Computed values

Crystal & System & Theory & Remark & Si-I separation at the saddle point (bond formed in the reaction) [angstrom] & Si-Si interatomic distance at the saddle point, a bond the reaction breaks [angstrom] & Lower bound on the imaginary-mode wavenumber of the transition state [cm^-1] \\
\hline
H-terminated Si(111) with one H per top-layer Si atom & etch step (*Si)2SiI2 + I(g) → (*Si)SiI3 + *Si• (I• breaking the Si-Si back bond; once the site has reacted with 1 HI), 1.15 nm² cell & r2SCAN+rVV10 & its electronic state is in doubt & 2.96 & 2.49 & 38 \\